Simulation summary

Q: What does harmonic transition-state theory on r2SCAN+rVV10//rev-vdW-DF2 give for the reaction RuO(CH2CHCHCH2)* → RuO* + CH2CHCHCH2* on Ru(0001) (remark: the same calculation in rev-vdW-DF2 missed its lab check on barriers)?
A: The log10 of the forward rate constant in s⁻¹ at 200 °C is 5.9, the log10 of the forward rate constant in s⁻¹ at 300 °C is 7.2, the log10 of the forward rate constant in s⁻¹ at 400 °C is 8.1 and the log₁₀(k_−1/s⁻¹), reverse step, per site with θ = 1 for each reacting adsorbate, T = 300 °C is 7.5.

Task: estimate the r2SCAN+rVV10 result for an orthorhombic (Pca2_1) Hf0.5Zr0.5O2(001) ferroelectric capacitor with Ti-terminated TiN(111) electrodes at zero bias (8 cation planes thick, ordered alloy, rock-salt TiN strained to fit the film, abrupt single-domain model, polarization counted from cubic fluorite, polarized from bottom to top, with one O moved from the film's outermost layer into the electrode at the bottom interface, one per 79 Å², neutral cell, planes counted from the interface that the polarization points away from) (remark: not checked against measurements; an electrode reconstructed; the vacancy moved or changed its form; the defect is spread over several sites; the film became distorted at an interface).
Answer: PDOS of cation plane 1 at the Fermi level 0.21 per eV per cation, PDOS of cation plane 2 at the Fermi level 0.012 per eV per cation, PDOS of cation plane 3 at the Fermi level 0.0017 per eV per cation, PDOS of cation plane 4 at the Fermi level 0.00029 per eV per cation, PDOS of cation plane 5 at the Fermi level 0.0011 per eV per cation and PDOS of cation plane 6 at the Fermi level 0.015 per eV per cation

Q: What does r2SCAN+rVV10 give for the reaction O-Si(SiCl3)Cl2* + NH3 → O-Si(SiCl3)Cl(NH2)* + HCl (co-reactant's ligand exchange; following O-H* + Si2Cl6 → O-Si(SiCl3)Cl2* + HCl; the grafted Si is bonded to one O of the surface; SiCl3 = trichlorosilyl) on α-cristobalite SiO2(101) terminated by 4.9 non-geminal single silanol groups per nm² (1.63 nm² surface cell)?
A: The zero-point correction to E_ads before reaction is 0.18 eV and the ZPE contribution to the overall reaction energy, with reactants and products both at infinite separation is -0.04 eV.

Q: What does r2SCAN + Landauer transport give for the asymmetric 38.8° grain boundary (-8 -11 10)/(16 -5 -2) (Σ95) in fcc Ir (remark: this method missed its lab check)?
A: The areal resistance is 0.656 fΩ m², the average electron reflection coefficient, incident from the (-8 -11 10) grain is 54.9 %, the average electron reflection coefficient, incident from the (16 -5 -2) grain is 57.8 % and the area-normalized Landauer conductance is 0.8591 ×10¹⁵ S/m².

Q: What does PW6B95-D3(BJ)//ωB97X-D3(BJ) give for the metathesis reaction HfCl4 + SiH2I2 → HfCl3I + SiH2ClI in the gas phase (remark: not checked against measurements)?
A: The ΔH of reaction at 298 K is 2.3 kJ/mol.

Task: estimate the scalar-relativistic r2SCAN result for an isolated pair of neutral Cl and Os atoms (lowest electronic state found, head-on collision, by centre-of-mass energy) (remark: not checked against measurements).
Answer: r_min at 300 eV 0.829 Å, r_min at 1000 eV 0.595 Å and r_min at 3000 eV 0.421 Å

Task: estimate the optB88-vdW//PBE0-D3(BJ) result for the gas-phase reaction Ni(CH2CHCH2)2 → NiH(CH2CHCH2) + CH2CCH2 (remark: not checked against measurements).
Answer: molar reaction enthalpy at 298 K 290.6 kJ/mol

Task: estimate the r2SCAN+rVV10//rev-vdW-DF2 result for Al–I bond scission of AlI* to Al* + I* over Mo(111) (remark: this method puts whole depositions too far uphill).
Answer: reaction energy with each species adsorbed separately -0.82 eV